First-principles data

Task: estimate the r2SCAN result for Rh6CrTi [P4/mmm].
Answer: plasma energy 4.53 eV, v_F,rms 3.61 ×10⁵ m/s, electrical resistivity times electron MFP 9.71 ×10⁻¹⁶ Ω m², plasma frequency along the direction where it is lowest 3.97 eV, highest plasma frequency ω_p in any direction 4.79 eV and ρλ along the most favorable axis 8.93 ×10⁻¹⁶ Ω m²

Task: estimate the r2SCAN result for Pb6Ba2Li [Fm-3m].
Answer: plasma energy 2.96 eV, v_F,rms 6.06 ×10⁵ m/s and electrical resistivity times electron MFP 35.8 ×10⁻¹⁶ Ω m²